DFT results

TiTa2AlC2 [P6_3/mmc], at the lattice parameters of TiMo2AlC2
functional: PBEsol
phonon-induced electrical resistivity parallel to the basal plane at room temperature: 12.72 micro-ohm cm
phonon resistivity ρph parallel to c at room temperature: 47.10 micro-ohm cm
EPC constant λ: 0.251
electron mean free path at room temperature: 11.37 nm

WCu4 [I4/m]
functional: r²SCAN
phonon-induced electrical resistivity parallel to the basal plane at room temperature: 37.67 micro-ohm cm
phonon resistivity ρph parallel to c at room temperature: 32.63 micro-ohm cm
EPC constant λ: 0.314
electron mean free path at room temperature: 4.230 nm

CuAgSn [P4/nmm], at the lattice parameters of CuInSn
functional: PBEsol
phonon-induced electrical resistivity parallel to the basal plane at room temperature: 11.77 micro-ohm cm
phonon resistivity ρph parallel to c at room temperature: 20.30 micro-ohm cm
EPC constant λ: 0.701
electron mean free path at room temperature: 7.226 nm

AlZr2Ti [P4/mmm]
functional: r²SCAN
phonon-induced electrical resistivity parallel to the basal plane at room temperature: 49.97 micro-ohm cm
phonon resistivity ρph parallel to c at room temperature: 68.04 micro-ohm cm
EPC constant λ: 1.031
electron mean free path at room temperature: 1.979 nm

Sc2RuPd [P4/mmm], at the lattice parameters of Sc2RuNi
functional: r²SCAN
phonon-induced electrical resistivity parallel to the basal plane at room temperature: 6.452 micro-ohm cm
phonon resistivity ρph parallel to c at room temperature: 3.606 micro-ohm cm
EPC constant λ: 0.089
electron mean free path at room temperature: 39.39 nm

Hf2RuAl3 [R-3m]
functional: r²SCAN
phonon-induced electrical resistivity parallel to the basal plane at room temperature: 42.94 micro-ohm cm
phonon resistivity ρph parallel to c at room temperature: 28.01 micro-ohm cm
EPC constant λ: 0.538
electron mean free path at room temperature: 3.865 nm

Mg2NiCu3 [R-3m]
functional: r²SCAN
phonon-induced electrical resistivity parallel to the basal plane at room temperature: 6.022 micro-ohm cm
phonon resistivity ρph parallel to c at room temperature: 8.895 micro-ohm cm
EPC constant λ: 0.175
electron mean free path at room temperature: 18.98 nm

HfCoAl5 [P4/mmm]
functional: r²SCAN
phonon-induced electrical resistivity parallel to the basal plane at room temperature: 8.417 micro-ohm cm
phonon resistivity ρph parallel to c at room temperature: 17.57 micro-ohm cm
EPC constant λ: 0.223
electron mean free path at room temperature: 15.39 nm

Ti6VMoC4 [R3m]
functional: r²SCAN
phonon-induced electrical resistivity parallel to the basal plane at room temperature: 62.68 micro-ohm cm
phonon resistivity ρph parallel to c at room temperature: 77.47 micro-ohm cm
EPC constant λ: 0.555
electron mean free path at room temperature: 2.548 nm

TaNbW4Mo2 [P-4m2]
functional: r²SCAN
phonon-induced electrical resistivity parallel to the basal plane at room temperature: 5.590 micro-ohm cm
phonon resistivity ρph parallel to c at room temperature: 5.372 micro-ohm cm
EPC constant λ: 0.227
electron mean free path at room temperature: 18.42 nm

TiMo2N [P4/nmm]
functional: r²SCAN
phonon-induced electrical resistivity parallel to the basal plane at room temperature: 29.33 micro-ohm cm
phonon resistivity ρph parallel to c at room temperature: 71.41 micro-ohm cm
EPC constant λ: 0.938
electron mean free path at room temperature: 4.970 nm

MoNbCu3Al3 [P4mm]
functional: r²SCAN
phonon-induced electrical resistivity parallel to the basal plane at room temperature: 65.30 micro-ohm cm
phonon resistivity ρph parallel to c at room temperature: 93.26 micro-ohm cm
EPC constant λ: 0.719
electron mean free path at room temperature: 2.036 nm